DFT results

orthorhombic Mo$_{2}$SiP in Pmc2$_{1}$, No. 26, 1/1 superlattice by r²SCAN -> Si–neighbour distance averaged over the 8 closest atoms 2.557 angstrom